Computed values

crystal & space group & case & theory & remark & result \\
\hline
monoclinic HfO2 & - & arsenic on the oxygen site, oxygen site having 3 hafnium neighbours, mean distance 2.08 Å, excess of spin-up over spin-down worth 0 μB at charge +3 and 1 μB at charge +2, charge +3 relaxed to a metastable form & r²SCAN & it has rearranged away from the named sites; one charge is never the lowest (negative U); the host also self-traps holes; such values missed their lab check & emission width at 0 K (hole capture at charge +2) 0.40 eV \\
clean monoclinic ZrO2(-111) surface & - & reaction Zr* + SiCl4(g) → [1 Si in Zr's place]* + ZrCl4(g) at a top Zr atom (originally bonded to 6 O), surface unit cell of 1.33 nm² & rev-vdW-DF2//r2SCAN+rVV10 & not checked against measurements & reaction energy of the conversion 0.85 eV \\
CH3CH2C(O)CCHCCHCH* dissociation into CH3CH2C(O)CCHC* and C2H2* on Mo(110) & - & - & harmonic transition-state theory on r2SCAN+rVV10//rev-vdW-DF2 & the same calculation in rev-vdW-DF2 missed its lab check on barriers; the barrier may be too low, as DFT didn't follow the whole path & log10 of the forward rate constant in s⁻¹ (200 °C) 7.0; log10 of the forward rate constant in s⁻¹ (300 °C) 8.1; log10 of the forward rate constant in s⁻¹ (400 °C) 8.9; log10 of the backward rate constant in s⁻¹ (300 °C, per site at unit coverages) 1.8 \\
alpha-quartz O2Si & - & carbon on the silicon site adjacent to an oxygen vacancy defect, charge +2, atom: O with 3 Si at 1.77 to 1.81 Å, 1.8 Å from the defect & r2SCAN ΔSCF & such values missed their lab check; an unsure alignment & core-level O 1s binding-energy shift (relative to the perfect crystal) 3.50 eV; initial-state part of the O 1s shift (relative to the perfect crystal) 3.89 eV \\
amorphous InGaZnO4 (cooled at 270 K/ps) & - & Ga atom (neighbours O at 1.82, 1.85, 1.86 and 1.91 Å; nearest metal In at 3.04 Å; 2.4 Å from the defect) at interstitial H (charge 0; as H on metal; nearest metals Zn at 1.7 Å, Ga at 2.4 Å, Zn at 2.5 Å, Ga at 2.8 Å and In at 3.0 Å) & LAK on r2SCAN geometries & a learned potential made the glass; the structure isn't a minimum in HSE06; this form is never the stable one in HSE06 & net s spin on the atom (in its PAW sphere) -0.003 electrons; net p spin on the atom (in its PAW sphere) -0.003 electrons; net d spin on the atom (in its PAW sphere) 0.002 electrons \\
the gas-phase dissociative ionization e⁻ + RhOF → RhF + O⁺ + 2 e⁻ & - & - & r2SCAN-D4//ωB97X-D3(BJ) & not checked against measurements; an electronic state is unsure & thermochemical threshold energy at 0 K 18.22 eV \\
gaseous SiMeCl & - & name: chloro(methyl)silicon & ωB97M-V//ωB97X-D3(BJ) & - & change in the cation's energy on relaxing from the neutral's geometry -0.40 eV; change in the anion's energy on relaxing from the neutral's geometry -0.18 eV \\
gas-phase dissociative electron attachment e⁻ + HfEt(NMe2)2 → HfEt(NMe2) + NMe2⁻ & - & - & ωB97M-V//ωB97X-D3(BJ) & not checked against measurements; the spin-orbit correction may lower a closed shell slightly too much & thermochemical threshold energy at 0 K 3.30 eV \\
clean (0001) facet of Ru & - & benzaldehyde adsorbed, 1.01 nm² surface unit cell & transition-state theory on optB88-vdW//r2SCAN+rVV10 & not checked against measurements & Arrhenius activation energy of molecular desorption (250 °C) 3.07 eV; log10 of the rate constant of molecular desorption in s⁻¹ (150 °C) -16.9; log10 of the rate constant of molecular desorption in s⁻¹ (250 °C) -9.9; log10 of the rate constant of molecular desorption in s⁻¹ (350 °C) -5.1; log10 of the rate constant of molecular desorption in s⁻¹ (450 °C) -1.8 \\
gaseous MnMe & - & name: methylmanganese & ωB97X-D3(BJ) & a ground state's spin is unsure & Hirshfeld charge on the Mn atom 0.29 e; Hirshfeld charge on the methyl ligand -0.29 e; Hirshfeld spin population on the Mn atom 5.82; Hirshfeld spin population on the methyl ligand 0.18 \\
gas-phase reaction Ti(N(CH3)2)4 + cyclo[NHSiH2NHSiH2] → Ti(cyclo[NSiH2NHSiH2])(N(CH3)2)3 + HN(CH3)2 & - & second reactant: a molecular model of a silazane ring of two Si; surface modeled: silicon nitride & transition-state theory with Eckart tunneling on PBE0-D3(BJ)//ωB97X-D3(BJ) & not checked against measurements; a structure keeps a stray imaginary mode & log10 of the rate constant in cm³ molecule⁻¹ s⁻¹ (100 °C, high-pressure limit) -19.5; log10 of the rate constant in cm³ molecule⁻¹ s⁻¹ (200 °C, high-pressure limit) -18.8; log10 of the rate constant in cm³ molecule⁻¹ s⁻¹ (300 °C, high-pressure limit) -18.3; log10 of the rate constant in cm³ molecule⁻¹ s⁻¹ (400 °C, high-pressure limit) -17.9 \\
2×1 reconstruction of Si(100) with one OH and one H coadsorbed on each dimer and OH at the same end of every dimer in a row & - & reaction O-H* + HfCl4 → O-HfCl3* + HCl, 1.18 nm² surface unit cell & optB88-vdW//r2SCAN+rVV10 & r2SCAN+rVV10 missed its lab check on barriers & activation barrier (from the adsorbed state) 0.62 eV; transition-state energy (relative to the separated reactants) -0.60 eV \\
amorphous MoO3 with 4.1 OH per nm² (a model of molybdenum's native oxide) & - & MoCl5 adsorbed on a full inhibitor layer of ethanol (bound by EtOH + OH* → C2H5O* + H2O; 3.4 per nm²), 1.46 nm² cell, gas at 10 Pa & transition-state theory on rev-vdW-DF2//r2SCAN+rVV10 & not checked against measurements; one patch of a glass that a learned potential made; with estimated vibrations & log10 of the equilibrium fractional coverage by the intact molecule, ignoring reactions (400 °C) -4.6 \\
gaseous NbO(OMe) & - & name: methoxooxoniobium & r2SCAN-D4//ωB97X-D3(BJ) & the singlet is spin-contaminated, so the true gap is probably about twice this & electronic energy of the singlet relative to the triplet 0.16 eV \\
transition state for gas-phase ligand exchange between SiF4 and AlCl3 to give SiClF3 and AlCl2F & - & on the singlet potential energy surface & ωB97X-D3(BJ) & - & magnitude of the imaginary frequency 88 cm-1; total Hirshfeld charge on the first reactant's atoms -0.07 e \\
SiMe3(OH) adsorbed on β-Si3N4(0001) with 6.0 NH2 and 6.0 NH per nm² & - & molecular adsorbate, areal density 0.67 nm⁻² & RPBE-D3//r2SCAN+rVV10 & not checked against measurements & adsorption energy (negative if bound) -0.73 eV \\
the hcp Ru(0001) / I4/mmm Al4Ca(100) junction & - & listed from the bottom up, matched at 29:4 surface cells, strained by up to 2.2%, each crystal's close-packed rows turned from the last one's by 9° & r2SCAN + Landauer transport & this method missed its lab check on sharp joins of pure metals; an idealized interface & specific resistance 2.70 fΩ m²; mean electron reflection probability (incident from the lower Ru) 85.6 %; mean electron reflection probability (incident from the upper Al4Ca) 44.1 %; Landauer conductance per area 0.2399 ×10¹⁵ S/m² \\
gas-phase reaction B(NMe2)2 → B(NMe2) + NMe2 & - & - & ωB97M(2)//PBE0-D3(BJ) & not checked against measurements & bond dissociation enthalpy at 298 K 324.9 kJ/mol \\
Al & Fm-3m, No. 225 & shear plane (111), shear direction [-1-12], remaining stresses zero & r²SCAN & - & distance between the Al-Al neighbours that the load stretches most (at 0% shear strain) 2.820 Å; distance between the Al-Al neighbours that the load stretches most (at 1.4% shear strain) 2.830 Å; distance between the Al-Al neighbours that the load stretches most (at 3.5% shear strain) 2.846 Å; distance between the Al-Al neighbours that the load stretches most (at 7% shear strain) 2.879 Å; distance between the Al-Al neighbours that the load stretches most (at 10.5% shear strain) 2.919 Å; distance between the Al-Al neighbours that the load stretches most (at 14% shear strain) 2.966 Å \\
CaF2 & Fm-3m & As on F's site & DD-RSH-CAM & a further charge may be stable & lowest stable charge -2 e \\
amorphous 1:3:6 indium-gallium-zinc oxide & - & O atom (neighbours Ga at 1.82 Å (which has 3 O), Zn at 1.88 Å (3 O), Zn at 1.90 Å (4 O); 2.79 Å from the defect) at an O vacancy (charge +1; the missing O was bonded to 2 Ga and 1 Zn; nearest metals Ga at 1.7 Å, Ga at 1.7 Å, Zn at 2.0 Å, Zn at 3.1 Å and Zn at 3.5 Å) & HSE06 on r2SCAN geometries & a learned potential made the glass; this form is never the stable one in HSE06 & net s spin on the atom (in its PAW sphere) 0.008 electrons; net p spin on the atom (in its PAW sphere) 0.047 electrons \\
HfS2 on ZrS2 (antiparallel heterobilayer, AbC BaC stacking) & - & stacking listed bottom to top, anions in uppercase, layers strained to a common in-plane lattice constant & optB86b-vdW & not checked against measurements & electrostatic potential step (vacuum above minus below) -24.9 mV; interlayer shear mode of rigid layers 14.7 cm-1; interlayer breathing mode of rigid layers 35.5 cm-1 \\
BN & F-43m, No. 216 & phosphorus on the boron site, uncharged & r²SCAN & - & distance from P to N (the nearest N) 1.65 Å; stretching force constant between P and N (the nearest N) 23.1 eV/Å²; distance from P to N (the 2nd to 3rd nearest N) 1.67 Å; stretching force constant between P and N (the 2nd to 3rd nearest N) 20.6 eV/Å²; distance from P to N (the 4th nearest N) 1.85 Å; stretching force constant between P and N (the 4th nearest N) 2.2 eV/Å² \\
uncovered (111) face of copper & - & C atom (in C2H6N; bonded to 3 H and N; one of 2 alike) of the adsorbed product of the step Ti(NMe2)4 → Ti(NMe2)3* + NMe2*, surface coverage 1.14 nm⁻² & PBEsol ΔSCF on r2SCAN+rVV10 geometries & not checked against measurements; the product may have lower forms & core-level C 1s binding-energy shift (relative to C bonded to 3 H and N in gaseous Ti(NMe2)4, after adding the adsorbate-free surface's work function) -0.84 eV \\